Computed values

According to r2SCAN+rVV10, the yttrium gallium antimonide Y₅Ga₂Sb₂ (space group Cmce, orthorhombic) has a magnitude of the Sb quadrupole coupling constant of 25.0 MHz and a highest nuclear quadrupole resonance frequency of antimony of 6.92 MHz. According to r2SCAN, Zr₂Cr₂Ge₂C (space group C2/m, monoclinic) has a magnitude of the Cr quadrupole coupling constant of 15.7 MHz, a highest nuclear quadrupole resonance frequency of chromium of 8.75 MHz, a principal EFG component V_zz at the Ge site of 9.23 ×10²¹ V/m², a η_Q(Ge) of 0.36, a magnitude of the Ge quadrupole coupling constant of 43.7 MHz and a highest nuclear quadrupole resonance frequency of germanium of 7.21 MHz. At the r2SCAN level, the gadolinium zirconium oxide Gd₂ZrO₅ (space group Cmcm, orthorhombic) shows a magnitude of the Zr quadrupole coupling constant of 36.4 MHz and a highest nuclear quadrupole resonance frequency of zirconium of 9.63 MHz. According to r2SCAN, BaSrBiInO₆ (space group F4̄3m, cubic) has a magnitude of the O quadrupole coupling constant of 6.86 MHz and a highest nuclear quadrupole resonance frequency of oxygen of 2.05 MHz. At the r2SCAN+rVV10 level, C₁₈H₁₄Cl₂N₂Pt (space group C2/c, monoclinic) shows a magnitude of the Cl quadrupole coupling constant of 41.1 MHz and a highest nuclear quadrupole resonance frequency of chlorine of 20.6 MHz. At the r2SCAN level, CsAs₄F₁₃ (space group I4̄, tetragonal) shows a magnitude of the As quadrupole coupling constant of 203 MHz and a highest nuclear quadrupole resonance frequency of arsenic of 102 MHz. According to r2SCAN, intermetallic Ta₂VRh (space group P4/mmm, tetragonal) has a magnitude of the V quadrupole coupling constant of 5.21 MHz, a highest nuclear quadrupole resonance frequency of vanadium of 1.12 MHz, a principal EFG component V_zz at the Rh site of -9.11 ×10²¹ V/m² and a η_Q(Rh) of 0.00. At the r2SCAN level, the rubidium nickel cobalt sulfide Rb₂NiCo₂S₄ (space group Fmmm, orthorhombic) shows a magnitude of the Ni quadrupole coupling constant of 46.2 MHz, a highest nuclear quadrupole resonance frequency of nickel of 24.6 MHz, a principal EFG component V_zz at the Co site of 9.28 ×10²¹ V/m², a η_Q(Co) of 0.94, a magnitude of the Co quadrupole coupling constant of 94.2 MHz and a highest nuclear quadrupole resonance frequency of cobalt of 18.3 MHz. At the r2SCAN+U level, NaAg2CuCl6 (space group P1) shows a magnitude of the Cu quadrupole coupling constant of 72.6 MHz and a highest nuclear quadrupole resonance frequency of copper of 36.3 MHz. According to r2SCAN+rVV10, BaLaAuTeSe₂ (space group Cmcm, orthorhombic) has a magnitude of the La quadrupole coupling constant of 18.3 MHz, a highest nuclear quadrupole resonance frequency of lanthanum of 3.78 MHz, a principal EFG component V_zz at the Te site of -24.1 ×10²¹ V/m², a η_Q(Te) of 0.40, a principal EFG component V_zz at the Se site of 20.4 ×10²¹ V/m² and a η_Q(Se) of 0.07. At the r2SCAN level, Tutton salt Rb₂Mg(SeO₄)₂·6H₂O shows a magnitude of the Mg quadrupole coupling constant of 4.72 MHz, a highest nuclear quadrupole resonance frequency of magnesium of 1.38 MHz, a principal EFG component V_zz at the Se site of -1.51 ×10²¹ V/m² and a η_Q(Se) of 0.75. At the r2SCAN+rVV10 level, Ba2SrAl2P4 (space group C2/m) shows a magnitude of the Sr quadrupole coupling constant of 65.8 MHz, a highest nuclear quadrupole resonance frequency of strontium of 11.0 MHz, a principal EFG component V_zz at the Al site of -1.89 ×10²¹ V/m², a η_Q(Al) of 0.12, a magnitude of the Al quadrupole coupling constant of 6.70 MHz and a highest nuclear quadrupole resonance frequency of aluminum of 2.00 MHz. At the r2SCAN+rVV10 level, RbUOSe₂ (space group P2₁/m, monoclinic) shows a magnitude of the O quadrupole coupling constant of 0.666 MHz and a highest nuclear quadrupole resonance frequency of oxygen of 0.199 MHz. According to r2SCAN, the potassium sodium gallium oxide KNa₂GaO₃ (space group Pnma, orthorhombic) has a magnitude of the Na quadrupole coupling constant of 2.82 MHz, a highest nuclear quadrupole resonance frequency of sodium of 1.43 MHz, a principal EFG component V_zz at the Ga site of -8.53 ×10²¹ V/m², a η_Q(Ga) of 0.22, a magnitude of the Ga quadrupole coupling constant of 35.3 MHz and a highest nuclear quadrupole resonance frequency of gallium of 17.8 MHz. At the r2SCAN+rVV10 level, Sn₆SbTe₃S₂ (space group C2/m, monoclinic) shows a magnitude of the S quadrupole coupling constant of 1.66 MHz and a highest nuclear quadrupole resonance frequency of sulfur of 0.925 MHz. According to r2SCAN, intermetallic ScRu₄ZnGa₂ (space group P4/mmm, tetragonal) has a magnitude of the Ru quadrupole coupling constant of 34.6 MHz, a highest nuclear quadrupole resonance frequency of ruthenium of 10.0 MHz, a principal EFG component V_zz at the Zn site of 1.57 ×10²¹ V/m², a η_Q(Zn) of 0.00, a magnitude of the Zn quadrupole coupling constant of 4.63 MHz and a highest nuclear quadrupole resonance frequency of zinc of 1.39 MHz.